First-principles data

tetragonal zirconia, cadmium-for-zirconium substitution by r2SCAN with HSE06 band edges => zero phonon line (electron capture at charge 0) 3.98 eV, relaxation energy (electron capture at charge 0) 3.52 eV, mean phonon energy (electron capture at charge 0) 64 meV, classical barrier to nonradiative capture (electron capture at charge 0) 0.01 eV